Computed values

[HSEsol] SrAg5In(100) surface [I-4m2], thickness t = 10.8 Å (remark: doubtful: it includes the strain energy of another functional's geometry): E_surf = 0.89 J m⁻²
[PBEsol] Ti3Co2Ga3(10-10) surface [P-62m], thickness t = 5.7 Å: E_surf = 2.47 J m⁻²
[r2SCAN] NbAuAl(11-20) surface [P-6m2], thickness t = 13.1 Å: E_surf = 1.76 J m⁻²
[PBEsol+D3(BJ)] CsSrBr3 [R3c], (11-20) surface, 4.2 Å film (remark: doubtful: it includes the strain energy of another functional's geometry): E_surf = 0.35 J m⁻²